Q: What does r²SCAN+rVV10 on rescaled r²SCAN geometries give for He(i) in ScAl (Pm-3m, No. 221) (in equilibrium with helium at 1 bar, assuming no compound precipitates) (remark: not checked against measurements)?
A: The log10 of the helium solubility (atoms per host atom) at 100 °C is -46.0, the log10 of the helium solubility (atoms per host atom) at 400 °C is -28.2 and the log10 of the helium solubility (atoms per host atom) at 800 °C is -19.9.

Q: What does r²SCAN give for He(i) in tantalum (P4_2/mnm, No. 136) (in equilibrium with helium at 1 bar, assuming no compound precipitates) (remark: not checked against measurements)?
A: The log10 of the helium solubility (atoms per host atom) at 100 °C is -49.6, the log10 of the helium solubility (atoms per host atom) at 400 °C is -30.3 and the log10 of the helium solubility (atoms per host atom) at 800 °C is -21.4.